Computed values

a pair of neutral Mn and Pd atoms in vacuum (lowest electronic state found) was studied in scalar-relativistic r²SCAN, where its highest occupied orbital energy (1.2 Å apart) equals -3.64 eV, its highest occupied orbital energy (1.3 Å apart) equals -3.73 eV, its highest occupied orbital energy (1.4 Å apart) equals -4.05 eV, its highest occupied orbital energy (1.5 Å apart) equals -3.98 eV, its highest occupied orbital energy (1.6 Å apart) equals -3.93 eV and its highest occupied orbital energy (1.8 Å apart) equals -4.24 eV.

Within r2SCAN, C interstitial at the asymmetric Σ75 (3 -4 0)/(2 -11 10) grain boundary in fcc Cu (misorientation 52.2°) (site ranked 24 of 70 from the most stable by a learned potential, 1.04 solute atoms per nm²) (remark: not checked against measurements) is found to have a segregation energy from its most stable site in bulk Cu (negative if bound) of -0.59 eV.

Within scalar-relativistic r²SCAN, a pair of neutral Mg and Ga atoms in vacuum (lowest electronic state found) is found to have a highest occupied orbital energy (1.8 Å apart) of -4.34 eV, a highest occupied orbital energy (2 Å apart) of -4.18 eV, a highest occupied orbital energy (2.2 Å apart) of -3.90 eV, a highest occupied orbital energy (2.4 Å apart) of -3.69 eV and a highest occupied orbital energy (2.6 Å apart) of -3.52 eV.

Within PBE0-D3(BJ)//ωB97X-D3(BJ), gaseous InMe2(StBu) (name: (tert-butanethiolato)dimethylindium) (remark: not checked against measurements) is found to have a vertical ionization energy of 8.25 eV, an adiabatic ionization energy of 7.69 eV, an adiabatic electron affinity of 0.57 eV and an anion vertical detachment energy of 1.39 eV.

Germanium-site hafnium in cristobalite-like germanium diselenide (space group I-42d) was studied in r²SCAN+rVV10 with HSE06 band edges, where its zero phonon line (hole capture at charge -2) equals 1.53 eV, its relaxation energy (hole capture at charge -2) equals 0.42 eV, its mean phonon energy (hole capture at charge -2) equals 19 meV, its lower bound on the Huang Rhys factor (hole capture at charge -2) equals 22.8, its classical barrier to nonradiative capture (hole capture at charge -2) equals 0.73 eV and its emission width at 300 K (hole capture at charge -2) equals 0.36 eV.

N on Ge's site next to interstitial H in diamond-cubic Ge (space group Fd-3m) (at the measured lattice, charge 0, C3v symmetry, local vibrational mode: the highest of 4, mainly a stretch of N-H) was studied in PBEsol (remark: rough, as the stretch pulls hard on its neighbours), where its harmonic wavenumber (64-site cell, one k-point) equals 2595 cm-1.

MoOF4 adsorbed on a full inhibitor layer of bis(dimethylamino)dimethylsilane (bound by SiMe2(NMe2)2 → SiC6H17N2* + ½ H2; 2.0 per nm²) on bare Mo(110) surface (1.54 nm² cell) was studied in transition-state theory on optB88-vdW//r²SCAN+rVV10 (remark: not checked against measurements; the inhibitors move aside, over an unknown barrier; with estimated vibrations), where its Arrhenius activation energy of molecular desorption (400 °C) equals 3.45 eV, its log10 of the rate constant of molecular desorption in s⁻¹ (250 °C) equals -16.1, its log10 of the rate constant of molecular desorption in s⁻¹ (400 °C) equals -8.6 and its log10 of the rate constant of molecular desorption in s⁻¹ (550 °C) equals -3.9.

tetragonal (P42/nmc) Hf0.5Zr0.5O2 with Al on 12.5% of the cation sites, Ce on 6.25% of the cation sites and compensating vacancies on 3.12% of the O sites (stress-free, one quasi-random Hf13Zr13Al4Ce2O62 cell) was studied in LDA (remark: not checked against measurements; the tetragonal cell is distorted, and is tetragonal only on average), where its shortest edge of the pseudocubic cell equals 5.021 Å, its middle edge of the pseudocubic cell equals 5.028 Å and its longest edge of the pseudocubic cell equals 5.129 Å.

Within r²SCAN+rVV10//rev-vdW-DF2, Rh(111): cyclo[CCH(O)CH2CH2CCHCH2CH]* → cyclo[CCH(O)CH2CH2CCHCHCH]* + H* (remark: not checked against measurements; the slab's lower magnetic state isn't used) is found to have a reaction energy (each species adsorbed separately) of -0.76 eV.

Within HSE06, substitutional chlorine in diamond (carbon) is found to have a distance from the Cl atom to its nearest neighbour, C (charge -1) of 1.71 Å, a displacement of the Cl atom from the lattice site (charge -1) of 0.42 Å, a distance from the Cl atom to its nearest neighbour, C (charge -2) of 1.71 Å and a displacement of the Cl atom from the lattice site (charge -2) of 0.47 Å.

Within r²SCAN+rVV10, a 3-atom Cu cluster on W(110) (unreacted with the surface) (remark: this method missed its lab check) is found to have an energy of the heaped or upright form less the flat-lying form of 1.73 eV.

Within ωB97X-D3(BJ), gaseous FeCl3⁺ (quintet, cation of: iron trichloride) (remark: a ground state's spin is unsure) is found to have a Hirshfeld charge on the Fe atom of 0.68 e, a least positive Hirshfeld charge on one Cl atom of 0.05 e, a most positive Hirshfeld charge on one Cl atom of 0.13 e, a Hirshfeld spin population on the Fe atom of 4.02, a lowest Hirshfeld spin population on one Cl atom of -0.24 and a highest Hirshfeld spin population on one Cl atom of 0.46.

the F⁻ + MoH2F⁺ (rearranged) ion-pair channel of gas-phase MoH2F2 under electron impact was studied in PBE0-D3(BJ)//ωB97X-D3(BJ) (remark: not checked against measurements; a ground state's spin is unsure), where its thermochemical threshold energy at 0 K equals 10.22 eV.

Within CCSD(T)//ωB97X-D3(BJ), the gas-phase DI process e⁻ + InF2(NH2) → 2e⁻ + InF2⁺ + NH2 (remark: not checked against measurements) is found to have a thermochemical threshold energy at 0 K of 11.96 eV.

the aqueous conversion of [Bi(NH2OH)(H2O)7]³⁺ (dodecahedral, singlet, ligand bound by 1 O on N, protonated at amine N) to [Bi(NH2OH)(H2O)6]³⁺ (pentagonal bipyramidal, singlet, ligand bound by 1 O on N, protonated at amine N) (balanced by liquid water; ligand, in any protonation state: hydroxylamine) was studied in ωB97M-V/SMD//B3LYP-D4 with no outer waters (remark: not checked against measurements), where its standard Gibbs energy change at 25 °C equals 6.8 kJ/mol.

the O vacancy in TiN(001)/a-HfO2/TiN(001) (4.3 Å from the electrode's outer plane at interface 1, in the amorphous HfO2, at a site bonded to 2 Hf, 8.6×10¹³ per cm²) was studied in HSE06 (remark: one site in one model; only metastable here), where its number of Bader electrons that the electrode gains from the defect equals 0.46 and its shortest distance across the vacancy, Hf-Hf equals 3.78 Å.

the gas-phase reaction AgCl(NCMe) → AgCl + MeCN (NCMe: acetonitrile) was studied in a collision-limit estimate on ωB97M-V//PBE0-D3(BJ) (remark: not checked against measurements), where its log10 of an upper bound on the high-pressure rate constant in s⁻¹ (200 °C) equals 5.6, its log10 of an upper bound on the high-pressure rate constant in s⁻¹ (300 °C) equals 7.6 and its log10 of an upper bound on the high-pressure rate constant in s⁻¹ (400 °C) equals 9.1.

SiClF* → SiF* + Cl* on Ni/Si-terminated NiSi(111) was studied in rev-vdW-DF2 (remark: not checked against measurements), where its reaction energy (each species adsorbed separately) equals -0.73 eV.

hexagonal LaIr5 (space group P6/mmm) (r2SCAN structure) was studied in r²SCAN with spin–orbit coupling, where its product ρλ of resistivity and mean free path (constant mean free path, along a) equals 14.0 ×10⁻¹⁶ Ω m², its product ρλ of resistivity and mean free path (constant mean free path, along c) equals 6.83 ×10⁻¹⁶ Ω m² and its product ρλ of resistivity and mean free path (constant mean free path, from the conductivity's mean over directions) equals 10.4 ×10⁻¹⁶ Ω m².

Within HSE06 ΔSCF on r²SCAN+rVV10 geometries, an O atom (in C2H7HfO3; bonded to C and Hf; accepting an H bond from O; one of 2 alike) of the adsorbed product of the step O-Hf(OMe)3* + H2O → O-Hf(OH)(OMe)2* + MeOH (earlier: Hf(OMe)4 monomer binds at O-H and loses OMe as MeOH) on silanol-terminated SiO2 (α-cristobalite, (101) face) with 4.9 single ≡Si–OH sites per nm² (coverage 0.61 per nm²) (remark: not checked against measurements; the product may have lower forms) is found to have a core-level O 1s binding-energy shift (relative to O bonded to C and Hf in gaseous Hf(OMe)4) of 0.29 eV.

a pair of neutral Si and Lu atoms in vacuum (lowest electronic state found, classical scattering by the repulsive part of the potential, by centre-of-mass energy) was studied in scalar-relativistic Hartree-Fock (remark: not checked against measurements), where its momentum-transfer cross section (at 100 eV) equals 4.00 Å², its momentum-transfer cross section (at 300 eV) equals 2.40 Å², its momentum-transfer cross section (at 1000 eV) equals 1.22 Å² and its momentum-transfer cross section (at 3000 eV) equals 0.619 Å².

Within ωB97M-V//r²SCAN+rVV10, the reaction Ni* + 2 Cl* + Hacac(g) → NiCl(acac)(g) + HCl(g) at the added Ni atom (originally bonded to 4 Cl) on NiCl2(10-14) with an extra NiCl2 formula unit (1.44 nm² cell) (remark: r2SCAN+rVV10 missed its lab check on which materials etch) is found to have an overall reaction energy per atom removed of 1.14 eV.

Within r²SCAN+rVV10//rev-vdW-DF2, the SiHCl3/TiSi(210) adsorption system (Si-terminated surface, crystal axes chosen so that b < c < a) (remark: the same calculation in rev-vdW-DF2 missed its lab check on binding energies; some starts fell apart, so it may be short-lived) is found to have a harmonic free energy of adsorption at 10 Pa (200 °C) of -0.14 eV, a harmonic free energy of adsorption at 10 Pa (300 °C) of 0.12 eV and a harmonic free energy of adsorption at 10 Pa (400 °C) of 0.37 eV.

The reaction Si-C + H2O → Si-OH + H-C of one molecule with one Si-C bond in H-free amorphous silicon oxycarbide with 9 at.% C (Si42C10O64 model) (at the bond with the lowest transition state found) was studied in rev-vdW-DF2 on r²SCAN+rVV10 geometries (remark: barely checked against measurements; the glass is a bond-switching model; probably about 0.2 eV too low, to judge by coupled cluster on molecules), where its activation barrier (from the molecule's lowest state beside the bond) equals 0.80 eV.